With a mean-field microkinetic model on rev-vdW-DF2 (worse than guessing on published processes), we obtain for thermal AB-cycle ALD of NbSi2 (A = NbF5, B = Si3H8) on Si-terminated NbSi2(10-12) (doses: 10 Pa for 2 s then 100 Pa for 10 s, with 5 s purges) (remark: this model missed its lab check; saturation is unsure, as dense layers rebuild the surface; self-limited growth; the amount may depend on the film's assumed reach) a net Nb loading per cycle at T = 200 °C of 12 atoms/nm², a net Si loading per cycle at T = 200 °C of 24 atoms/nm², a net Nb loading per cycle at T = 300 °C of 13 atoms/nm², a net Si loading per cycle at T = 300 °C of 26 atoms/nm², a net Nb loading per cycle at T = 400 °C of 13 atoms/nm² and a net Si loading per cycle at T = 400 °C of 26 atoms/nm².